Computed values

Calculations on bismuth scandium telluride (BiSc<sub>3</sub>Te<sub>3</sub>) in P2<sub>1</sub>/m with HSE06, intrinsic part, bands filled at 300 K yield a spin Hall conductivity (HSE06) of -34 ħ/e S/cm and a SHC for spin along the spin-current direction (HSE06) of 142 ħ/e S/cm.
With r2SCAN+U+rVV10, we obtain for CoSr<sub>2</sub>SbO<sub>6</sub> in C2/m a ρ of 6.12 g cm⁻³ and an E<sub>compound</sub> − E<sub>competing</sub> phases of -7 meV/atom.
Calculations on calcium gallium oxide (CaGa<sub>4</sub>O<sub>7</sub>) in C2/c with r2SCAN0 yield an ε<sub>s</sub> of 9.2.
Calculations on Tl2TiO3 in Pnma with r2SCAN+U yield a κ<sub>L</sub> along a at 300 K (BTE, r2SCAN+U) of 0.81 W/mK, a r2SCAN+U phonon thermal conductivity in the b direction at 300 K from the Boltzmann transport equation of 1.53 W/mK, a c-axis lattice thermal conductivity at 300 K from the Boltzmann transport equation with r2SCAN+U of 0.83 W/mK, a r2SCAN+U Boltzmann-transport lattice thermal conductivity κ<sub>l</sub> along the highest-κ direction at 300 K of 1.53 W/mK, a mean free path at which the normalized cumulative κ<sub>ph</sub> reaches 0.5 at 300 K in r²SCAN+U BTE calculations of 5.0 nm and a directionally averaged isotopically pure lattice thermal conductivity κ<sub>lat</sub> at 300 K from the Boltzmann transport equation with r²SCAN+U of 1.06 W/mK.
Calculations on Ti<sub>2</sub>SiAsTe<sub>2</sub> in P-4m2 (gap: HSE06, wavelength: 193, period: 100, width: 30, height: 150) with Meep, on r2SCAN+rVV10 yield an extinction ratio of the wire-grid polariser at a wavelength of 193 nm of 19.4 dB and an optical transmission through the wire-grid polarizer (WGP) at 193 nm of 29 %.
With r2SCANh, we obtain for lithium niobium oxide (LiNb<sub>2</sub>O<sub>5</sub>) in Cmcm a magnetic moment per atom of 0.00 μ_B/atom.
Calculations on iridium vanadium oxide (IrVO<sub>5</sub>) in Pnma (double counting: following, bands: r2scan, kelvin: 600, wavelength: 633) with r2SCAN+DMFT at 600 K with no U on the anions, paramagnetic, from the conductivity under 0.5 eV yield a DMFT plasma frequency from the optical conductivity below 0.5 eV of 2.66 eV.
Calculations on B2 cobalt aluminide with r2SCAN+rVV10 yield a bulk modulus of 181 GPa. When it is measured, the bulk modulus is 162 GPa (CsCl type).
Calculations on AuGeTe in Pmn2<sub>1</sub> (wavelength: 633, thickness: 10) with r2SCAN, from the optical spectrum yield a plasma frequency of the conduction electrons of 3.85 eV.
With strained cells' stresses (r2SCAN+rVV10), we obtain for Si<sub>3</sub>As<sub>4</sub> in P-43m (temperature: 600, carriers: holes, doping: 19) a longitudinal elastic stiffness given to AMSET of 131 GPa.
With DFT (PBEsol), we obtain for WC-type HfS in P-6m2 a volume per atom of 16.6 Å³ per atom.
Calculations on monoclinic lithium metatitanate with Meep, on r2SCAN with the gap of HSE06 yield a metalens zone efficiency at 633 nm of 31.3 %.
With anisotropic Eliashberg theory in r2SCAN, we obtain for Sc<sub>6</sub>SiSe<sub>5</sub> in C2/m an anisotropic Eliashberg T<sub>c</sub> (r2SCAN, with any spin-orbit correction) of 0.0 K.
Calculations on calcium ferrite-type CaAl<sub>2</sub>O<sub>4</sub> with DFT (r2SCAN) yield an elastic shear modulus of 137 GPa and a modulus of elasticity of 337 GPa.
With r2SCAN0, we obtain for calcium orthogermanate in Pnma a magnetic moment per atom of 0.00 μ_B/atom.
Calculations on strontium titanium nitride (Sr<sub>4</sub>TiN<sub>4</sub>) in P-1 with hybrid DFT (HSE06) yield a calculated lowest direct bandgap of 2.17 eV.
With r2SCAN with independent particles and HSE06's gap, we obtain for mercury zinc sulfide (Hg<sub>2</sub>ZnS<sub>3</sub>) in Cmc2<sub>1</sub> (gap: HSE06, wavelength: 589, thickness: 500) a polarization anisotropy of the absorption onset of 0.13 eV, an α at λ = 589 nm of 6.59 per μm, a photovoltaic efficiency limit for an absorber thickness of 500 nm of 31.7 % and an ion-clamped dielectric constant within the independent-particle approximation (IPA) of 6.80.
With DFT (r2SCAN), we obtain for Sc<sub>4</sub>GeTe<sub>3</sub> in Cmmm a volume per atom of 24.5 Å³ per atom.
Calculations on the (010) surface of YZr2Sn in Cmcm with DFT (r2SCAN) yield a γ<sub>surf</sub> of 0.80 J/m^2.
With r2SCAN+rVV10, we obtain for a (01-14)-oriented surface of bismuth indium selenide (Bi<sub>2</sub>In<sub>2</sub>Se<sub>5</sub>) in P-3m1 a γ<sub>surf</sub> of 0.49 J/m^2.
With r2SCAN, from the optical spectrum, we obtain for Sc<sub>12</sub>Ni<sub>6</sub>Bi intermetallic in R-3 a plasma frequency of the conduction electrons of 1.48 eV.
Calculations on hafnium zirconium nitride (Hf<sub>4</sub>Zr<sub>4</sub>N<sub>5</sub>) in Pmm2 with DFT (r2SCAN) yield a formation energy from the elements of -1.50 eV atom⁻¹.
Calculations on ordered Ge<sub>0.5</sub>Si<sub>0.5</sub>S<sub>2</sub> in I-4 with r2SCAN+rVV10 with independent particles and HSE06's gap, at long wavelengths yield an independent-particle birefringence Δn in the long-wavelength limit of 0.060 and an index of refraction n(λ → ∞) at the independent-particle level of 2.33.
Calculations on strontium fluoroberyllate in P2<sub>1</sub>/c with hybrid DFT (HSE06) yield a calculated lowest direct bandgap of 10.08 eV.